Calculated properties

| Formula | Space group | System | Functional | Remark | Result |
|---|---|---|---|---|---|
| the first transition state in the aqueous cleavage of the Y-O bond of Y(OH)2(H2O)-OSi(OH)3 (a cluster model of a silicate of Y) by HF2⁻ | - | 3 further explicit waters, etchant at 1 mol/L, a path on which the metal first binds the new group; at this point: Y-F forms | ωB97M-V/SMD//B3LYP-D4 | - | Y(central)–O(leaving) Wiberg index 0.60; intrinsic atomic orbital (IAO) charge on the Y center 1.41 e; net atomic charge of the leaving O from IAO population analysis -1.02 e; bond order (Wiberg) of the nascent Y–F bond 0.10 |
| AlRh | Pm3̄m | H bound to the Rh vacancy, H coordinated by 1 Rh and 4 Al | r2SCAN | - | Bader charge on H -0.49 e; V_Bader(H) 5.7 Å^3 |
| amorphous In-Zn oxide (In:Zn = 1:2) | - | O atom (neighbours Zn at 1.99 Å (which has 4 O), Zn at 2.02 Å (4 O), Zn at 2.07 Å (4 O), In at 2.25 Å (5 O); 3.0 Å from the defect) at an O vacancy (charge +1; the missing O was bonded to 2 In and 1 Zn; nearest metals Zn at 1.7 Å, In at 1.8 Å, In at 2.3 Å, In at 3.3 Å and Zn at 3.6 Å) | HSE06 on r2SCAN geometries | not checked against measurements; a learned potential made the glass; this form is never the stable one in HSE06 | one-third of the trace of the ¹⁷O hyperfine tensor -40.8 MHz; ¹⁷O hyperfine tensor eigenvalue closest to zero -25.3 MHz; intermediate-magnitude ¹⁷O A-tensor principal component -25.4 MHz; ¹⁷O hyperfine coupling Azz (largest-magnitude principal value) -71.7 MHz |
| zinc-blende GaAs | F-43m | O on As's site, charge 0, spin 1/2, about C3v symmetry, nucleus: Ga with 3 As at 2.46 Å, with the most spin | PBEsol on HSE06 geometries | this charge is never the stable one; the isotropic part lacks core polarization | ⁶⁹Ga isotropic hyperfine coupling 1193 MHz; dipolar hyperfine coupling T(⁶⁹Ga) (A∥ = A_iso + 2T) 57.0 MHz |